clean (110) facet of W, reaction C6H5S* + H2 → PhSH + H* at a full inhibitor layer of benzenethiol (bound by PhSH → C6H5S* + ½ H2; 2.0 per nm²), 1.48 nm² surface unit cell, gas-phase pressure of 10 Pa by transition-state theory on rev-vdW-DF2//r2SCAN+rVV10 (remark: r2SCAN+rVV10 missed its lab check on layers' densities and losses; a lower path may exist; the loss may only thin the layer; the products lie above the transition state) => log₁₀ of the net reaction rate per surface site (s⁻¹) at 150 °C, side reactions ignored -36.7, log₁₀ of the net reaction rate per surface site (s⁻¹) at 250 °C, side reactions ignored -26.3, log₁₀ of the net reaction rate per surface site (s⁻¹) at 350 °C, side reactions ignored -20.5, log₁₀ of the net reaction rate per surface site (s⁻¹) at 450 °C, side reactions ignored -16.4
pristine TiN(100), reaction Ru(tmm)(CO)3 → Ru(tmm)(CO)2* + CO* (Ru(tmm)(CO)3 = tricarbonyl(trimethylenemethane)ruthenium) at a full inhibitor layer of 1-octanethiol (bound by OctSH → C8H17S* + ½ H2; 5.6 per nm²), less one molecule per cell,, 1.78 nm² surface unit cell, gas-phase pressure of 10 Pa by transition-state theory on r2SCAN+rVV10 (remark: not checked against measurements; a higher saddle may lie on the way; from a constrained structure, not a true saddle; its electronic state is in doubt; the reference layer relaxed to a lower form; with estimated vibrations) => Arrhenius activation energy of the surface reaction starting from the adsorbed state at 250 °C 2.40 eV, log10 A (s⁻¹), reaction from the adsorbed state, 250 °C 11.3, log10 of the forward rate constant from the adsorbed state (s⁻¹) at 250 °C -11.9, log10 of forward reaction events per site per second at 250 °C, disregarding the reverse reaction -21.9
amorphous SiO2 with 4.1 OH per nm², reaction O-H* + GaMe3 → O-GaMe2* + CH4 (GaMe3 = trimethylgallium) at a full inhibitor layer of (dimethylamino)trimethylsilane (bound by SiMe3(NMe2) + H* → SiC3H9* + C2H7N; 2.8 per nm²), less one molecule per cell,, 1.45 nm² cell, gas at 10 Pa by transition-state theory on r2SCAN+rVV10 (remark: not checked against measurements; one patch of a glass that a learned potential made; the slab has a lower form; with estimated vibrations) => log10(k_des/s⁻¹) of the gaseous product at 250 °C 12.6, log10 of the reactive uptake coefficient at 250 °C -8.1
amorphous HfO2 with 6.7 OH per nm², reaction O-H* + GeCl4 → O-GeCl3* + HCl, 1.19 nm² cell, gas at 10 Pa by transition-state theory on r2SCAN+rVV10 (remark: not checked against measurements; one patch of a glass that a learned potential made) => −k_B d ln k_des/d(1/T) of the gaseous product at 250 °C 0.28 eV, log10 of the frequency factor for desorption of the gaseous product in s⁻¹ at 250 °C 14.5, log10(k_des/s⁻¹) of the gaseous product at 250 °C 11.8
bare Ru(10-10), reaction [C6H5N]H* + Hf(NMe2)4 → [C6H5N]Hf(NMe2)3* + HNMe2 (Hf(NMe2)4 = tetrakis(dimethylamido)hafnium) at a full inhibitor layer of aniline (bound by aniline → C6H6N* + ½ H2; 3.3 per nm²), 0.92 nm² cell by r2SCAN+rVV10 (remark: r2SCAN+rVV10's magnetism here may be an artefact) => transition-state Bader charge of the reacting H atom 0.47 e, transition-state Bader charge of the reacting Hf atom 2.44 e
a-Si3N4 surface bearing 4.3 NH2 groups and 4.3 NH groups per nm², reaction [C5H7O2]* + Ru(PhEt)(Et-chd) → [C5H7O2]Ru(PhEt)* + Et-chd (Ru(PhEt)(Et-chd) = (1-ethyl-1,4-cyclohexadiene)(ethylbenzene)ruthenium) at a full inhibitor layer of acetylacetone (enol) (bound by Hacac + NH2* → C5H7O2* + NH3; 3.4 per nm²), 1.16 nm² surface unit cell, gas-phase pressure of 10 Pa by transition-state theory on HSE06-D3(BJ)//r2SCAN+rVV10 (remark: not checked against measurements; crowded by its periodic images; from a constrained structure, not a true saddle; its edge-sharing tetrahedra may be unusually reactive; one patch of a glass that a learned potential made; the products lie above the transition state; the slab has a lower form; with estimated vibrations) => log₁₀ of the net reaction rate per surface site (s⁻¹) at 150 °C, side reactions ignored -22.4, log₁₀ of the net reaction rate per surface site (s⁻¹) at 250 °C, side reactions ignored -17.3, log₁₀ of the net reaction rate per surface site (s⁻¹) at 350 °C, side reactions ignored -13.9
Si(100)-(2×1) with two H per dimer, one on each dimer atom, MoO2Cl2 adsorbed, 1.18 nm² surface unit cell, gas-phase pressure of 10 Pa by transition-state theory on optB88-vdW//r2SCAN+rVV10 (remark: not checked against measurements; a lower, reacted state exists) => log10 of the equilibrium fractional coverage of the molecular (non-dissociated) precursor state at 250 °C, ignoring its reactions -8.3
bare Cu(110), reaction MoCl5 → MoCl5* (between the inhibitors) at a full inhibitor layer of aniline (bound by aniline → C6H6N* + ½ H2; 3.7 per nm²), 1.08 nm² cell by r2SCAN+rVV10 (remark: not checked against measurements) => energy of the adsorbed products relative to the separated reactants -1.83 eV